Simulation summary

| formula | system | method | remark | passivation reaction energy (negative if exothermic) exchanging atoms with orthorhombic S8 and N2 molecules (Fermi level at mid-gap of GaN) [eV] |
|---|---|---|---|---|
| an N dangling bond (backed by three Ga) with S in place of the N near the interface of Si3N4 on the polar faces of GaN | 1.0 Å into the GaN from interface 2, the N face, (000-1), of GaN against Si3N4 | r2SCAN | one site in one model; not checked against measurements | -1.03 |